Ru(acac)3 adsorbed on Ru(0001) precovered with 5.7 CO per nm², 1.59 nm² cell, acac: acetylacetonate / rev-vdW-DF2 (remark: this method missed its lab check on clean surfaces) / surface binding energy of the adsorbate, Eb (negative if bound): -3.05 eV / change in E_ads with respect to the pristine surface (positive = less strongly bound): 0.10 eV
GeH4 adsorbed on the clean β-Si3N4(0001) surface, associative (non-dissociative) adsorption at 0.67 nm⁻² / rev-vdW-DF2//r2SCAN+rVV10 (remark: not checked against measurements; the surface is metastable, as it has a lower form; at best metastable, as a reacted form is lower in r2SCAN+rVV10) / adsorption energy, negative when adsorption is favourable: -0.92 eV